First-principles data

According to r²SCAN + transition-state theory with r²SCAN vibrations, the point defect Rhᵢ in orthorhombic RhSi (rhodium silicide) (Pnma, no. 62) (remark: this method missed its lab check on diffusion in compounds) has a base-10 logarithm of the b-axis defect diffusivity in cm²/s at 300 °C of -10.6.
At the PBEsol + transition-state theory with r²SCAN vibrations level, Si on W's site paired with one W vacancy in W5Si3 (I4/mcm) (remark: the same calculation in r2SCAN missed its lab check on diffusion in compounds; a lower path may exist; an unusually large prefactor, for which the harmonic approximation is untested) shows a base-10 logarithm of the c-axis defect diffusivity in cm²/s at 300 °C of -26.4.
According to RPBE + transition-state theory with r²SCAN vibrations, the Si adatom on a CuAl₂-type Ta₂Si(101) surface terminated by both Si and Ta atoms (ideal cut, lowest-energy termination) (remark: the same calculation in r2SCAN missed its lab check on pure metals' adatoms; this ideal face wouldn't be stable in equilibrium; the path runs obliquely to this direction) has a decimal logarithm of the defect diffusivity in cm²/s for surface migration across [1̄1̄1] at 300 °C of -18.7.
At the RPBE + transition-state theory with r²SCAN vibrations level, the Mo adatom on bcc Mo(321) (ideal cut) (remark: the same calculation in r2SCAN missed its lab check) shows a decimal logarithm of the defect diffusivity in cm²/s for surface migration across [1̄11] at 300 °C of -15.1, a log10 of the surface mass-transport diffusion coefficient δD across [1̄11] in cm³/s at 100 °C of -37.1, a log10 of the surface mass-transport diffusion coefficient δD across [1̄11] in cm³/s at 300 °C of -27.3 and a log10 of the surface mass-transport diffusion coefficient δD across [1̄11] in cm³/s at 400 °C of -24.6.
At the r²SCAN + transition-state theory with r²SCAN vibrations level, the Si vacancy on Pt-terminated I4/mmm Pt2Si(101) (ideal cut, lowest-energy termination) (remark: this method missed its lab check on pure metals' adatoms; a lower path may exist; this ideal face wouldn't be stable in equilibrium) shows a decimal logarithm of the defect diffusivity in cm²/s for surface migration across [010] at 300 °C of -20.1, a lg(δD) for surface mass transport, δD in cm³/s, T = 100 °C, across [010], stoichiometric crystal of -61.5, a lg(δD) for surface mass transport, δD in cm³/s, T = 300 °C, across [010], stoichiometric crystal of -42.4 and a lg(δD) for surface mass transport, δD in cm³/s, T = 400 °C, across [010], stoichiometric crystal of -37.1.
According to r²SCAN + transition-state theory with r²SCAN vibrations, the Cu monovacancy on the mixed Al–Cu termination of C2/m CuAl(001) (ideal cut, lowest-energy termination, cell with β = 125°) (remark: this method missed its lab check on pure metals' adatoms) has a log10[D_d (cm²/s)] along [01̄0] at T = 300 °C of -8.8, a log10 of the surface diffusion coefficient for mass transport times layer thickness, δD_s in cm³/s, at 100 °C along [01̄0] for the stoichiometric crystal of -22.5, a log10 of the surface diffusion coefficient for mass transport times layer thickness, δD_s in cm³/s, at 300 °C along [01̄0] for the stoichiometric crystal of -18.2 and a log10 of the surface diffusion coefficient for mass transport times layer thickness, δD_s in cm³/s, at 400 °C along [01̄0] for the stoichiometric crystal of -17.0.
At the PBEsol + transition-state theory with r²SCAN vibrations level, the silicon vacancy on the silicon-terminated (101) face of NiSi in the MnP structure (top atoms shifted to the lowest form found in the cut's own cell) (remark: the same calculation in r2SCAN missed its lab check on pure metals' adatoms; a lower path may exist; this form of the face wouldn't be stable in equilibrium) shows a decimal logarithm of the defect diffusivity in cm²/s for surface migration across [010] at 300 °C of -17.8, a lg(δD) for surface mass transport, δD in cm³/s, T = 100 °C, across [010], stoichiometric crystal of -44.8, a lg(δD) for surface mass transport, δD in cm³/s, T = 300 °C, across [010], stoichiometric crystal of -33.0 and a lg(δD) for surface mass transport, δD in cm³/s, T = 400 °C, across [010], stoichiometric crystal of -29.7.
At the r²SCAN + transition-state theory with r²SCAN vibrations level, the point defect V(Ni) in orthorhombic Ni₅Al₃ (Cmmm, no. 65) (with the a axis shorter than b) (remark: this method missed its lab check on diffusion in compounds) shows a base-10 logarithm of the c-axis defect diffusivity in cm²/s at 300 °C of -18.5.